First-principles data

crystal  case  method  result
prereaction complex for gas-phase formation of Sc(PH2)Cl2 and HCl from ScCl3 and PH3 by protonolysis  singlet state  ωB97X-D3(BJ)  Sc-Cl distance (bond that the reaction breaks) 2.29 Å; Sc-Cl Mayer bond order (bond that the reaction breaks) 1.03; H-P distance (bond that the reaction breaks) 1.41 Å; H-P Mayer bond order (bond that the reaction breaks) 0.96; Sc-P distance (bond that the reaction forms) 2.68 Å; Sc-P Mayer bond order (bond that the reaction forms) 0.49
the gas-phase protolysis Sc(CH3O)Cl2 + CH3OH → Sc(CH3O)2Cl + HCl  -  ωB97X-D3(BJ)  Sc-Cl distance (reacting bond in the first reactant) 2.30 Å; Sc-Cl Mayer bond order (reacting bond in the first reactant) 1.00; Hirshfeld charge on the Sc in the first reactant 0.74 e; H-O distance (reacting bond in the second reactant) 0.96 Å; H-O Mayer bond order (reacting bond in the second reactant) 0.98